First-principles data

DFT (PBEsol) predicts that a neutral Sb interstitial in InGaAsSb (I212121) (32-atom cell) has a largest displacement of a host atom of 1.538 Å.
hybrid DFT (HSE06) gives a neutral Se_{i} center in Ga2RaSe6Si (P1, #1) (30-atom cell) a largest displacement of a host atom of 0.878 Å.
DFT (PBEsol) predicts that a neutral H_{i} center in HfO2Se2Zr (Pmm2, #25) (24-atom cell) has a largest displacement of a host atom of 0.580 Å.
DFT (r2SCAN) gives a neutral O_{i} center in Al9CaSr4 (R-3m, #166) (28-atom cell) a largest displacement of a host atom of 0.244 Å.
DFT (r2SCAN) predicts that a neutral H_{i} center in CdHg3Te4 (R3m, #160) (32-atom cell) has a largest displacement of a host atom of 0.789 Å.
DFT (r2SCAN) predicts that a neutral Cu_{i} center in AsCu4LaP2 (P4/nmm, #129) (32-atom cell) has a largest displacement of a host atom of 0.051 Å.
DFT (r2SCAN) gives a neutral C_{i} center in Ge3Hf5N (P6_3/mcm, #193) (36-atom cell) a largest displacement of a host atom of 0.612 Å.
DFT (PBEsol) predicts that a neutral Ge interstitial in Si3CGe2 (P3m1) (24-atom cell) has a largest displacement of a host atom of 1.835 Å.
DFT (r2SCAN) predicts that a neutral Li_{i} center in PbS4Tl2Zr (C2/c, #15) (32-atom cell) has a largest displacement of a host atom of 0.456 Å.
DFT (r2SCAN) gives a neutral Ga vacancy (next to 1 N) in Ga2AlN2P (P3m1) (24-atom cell) a largest displacement of a host atom of 0.425 Å.
DFT (r2SCAN) gives a neutral Co_{Fe} center in Co3Fe2Ge (P-3m1, #164) (36-atom cell) a largest displacement of a host atom of 0.067 Å.
DFT (PBEsol) gives a neutral Ar_{i} center in NbO5Se (P1, #1) (28-atom cell) a largest displacement of a host atom of 0.901 Å.
DFT (r2SCAN) predicts that a neutral O_{i} center in SSc2Te (P6_3/mmc, #194) (32-atom cell) has a largest displacement of a host atom of 0.271 Å.
DFT (r2SCAN) gives a neutral N vacancy (next to 2 B) in Al2B4N3P3 (C222) (48-atom cell) a largest displacement of a host atom of 0.389 Å.
DFT (r2SCAN) gives a neutral O_{i} center in rutile HfO2 (24-atom cell) a largest displacement of a host atom of 0.619 Å.
DFT (r2SCAN) predicts that a neutral Si_{i} center in Si7Ti10 (P-31m, #162) (34-atom cell) has a largest displacement of a host atom of 0.077 Å.